At the r²SCAN level, Cr2Hf (No. 63) shows a formation energy of 0.10 eV/atom. According to r²SCAN, Y3MgAg4 (P4/mmm) has a formation energy of -0.28 eV/atom. According to r²SCAN, FeIr2 (I41/amd) has a formation energy of -0.09 eV/atom. According to r²SCAN, PtNi3Sr2Sb4 (No. 115) has a formation energy of -0.64 eV/atom.